With PBEsol, we obtain for the (100) face of NiIr$_2$Fe (I$\bar{4}$m2) (t$_{film}$ = 7.3 Å) a work function of 5.13 eV.
Calculations on the (110) face of W$_3$GeSi$_5$ (I4mm) (t$_{film}$ = 9.1 Å) with HSE06 yield a work function of 4.36 eV.
Calculations on the (100) face of Al$_2$NiY (Cmmm) (t$_{film}$ = 10.4 Å) with TASK yield a work function of 4.05 eV.
With MGGAC, we obtain for the (10$\bar{1}$1) face of PtIr (R$\bar{3}$m) (t$_{film}$ = 7.1 Å) a work function of 5.40 eV.
Calculations on the (110) face of ZnCu$_2$Au (Pmm2) (t$_{film}$ = 8.7 Å) with r2SCAN yield a work function of 4.87 eV.
Calculations on the (010) face of Sc$_6$Sb$_3$AsSe$_2$ (C2/m) (t$_{film}$ = 17.7 Å) with HSE06 yield a work function of 3.61 eV.
Calculations on the (10$\bar{1}$0) face of Rh$_3$Y$_2$Mg (P$\bar{3}$m1) (t$_{film}$ = 8.1 Å) with PBEsol yield a work function of 3.50 eV.
With r2SCAN, we obtain for the (110) face of inverse Heusler GaNiFe$_2$ (t$_{film}$ = 4.0 Å) a work function of 4.78 eV.
Calculations on the (110) face of MgCa$_2$Sr$_2$ (I4/mmm) (t$_{film}$ = 8.8 Å) with PBEsol yield a work function of 2.75 eV.
With PBEsol, we obtain for a (010)-oriented film of Zr$_2$YCa$_3$N$_6$ (thickness ≈ 10 Å, indexed as {11-20} in the underlying hexagonal cell) a work function of 3.84 eV.
With optB86b-vdW, we obtain for the (010) face of YB$_2$C (Pbam) (t$_{film}$ = 10.2 Å) a work function of 3.43 eV.
With PBEsol, we obtain for the (001) surface of Fe5Co6Si (Immm) (11.8 Å film) a work function of 5.06 eV.
With r2SCAN, we obtain for the (10$\bar{1}$1) face of hcp ruthenium (P6$_3$/mmc) (t$_{film}$ = 10.2 Å) a work function of 4.96 eV. When Ru (hcp, P63/mmc) is measured, the work function is 4.7 eV.
With r²SCAN+D3(BJ), we obtain for the (10$\bar{1}$1) face of LaC$_8$ (P6/mmm) (t$_{film}$ = 6.3 Å) a work function of 1.81 eV.
With r2SCAN, we obtain for the (11-20) surface of PtAu2 (P-3m1) (5.7 Å film) a work function of 5.15 eV.
Calculations on the (110) face of ZnPt$_5$Co$_4$ (P4/mmm) (t$_{film}$ = 7.6 Å) with WC yield a work function of 4.97 eV.
Calculations on the (100) face of PdMg$_2$ (I4/mcm) (t$_{film}$ = 6.3 Å) with HSE06 yield a work function of 3.32 eV.
Calculations on substitutional As on the Te site in a sheet of MoSeTe (site fraction 1/12) with HSE06 (remark: doubtful) yield a work function of 5.19 eV.
With rev-vdW-DF2, we obtain for a (001)-oriented film of ZnPdYb (roughly 8 angstroms thick) a work function of 3.03 eV.
With vdW-DF3-opt2, we obtain for the (100) face of Bi$_4$SnSc$_5$ (I4/m) (t$_{film}$ = 9.4 Å) a work function of 4.52 eV.
Calculations on the (110) face of PdIrLa$_2$ (P4/mmm) (t$_{film}$ = 5.0 Å) with PBEsol yield a work function of 2.61 eV.
Calculations on the (110) face of AlPtY$_2$ (P4/mmm) (t$_{film}$ = 7.5 Å) with HSE06 yield a work function of 3.61 eV.
With HSE06, we obtain for the (110) face of Au$_4$GeBi$_2$ (P2$_1$/m) (t$_{film}$ = 9.0 Å) a work function of 4.20 eV.
Calculations on a (100)-oriented film of InSrP (ca. 7 Å thick, in the ordered crystal's own setting) with PBEsol yield a work function of 3.72 eV.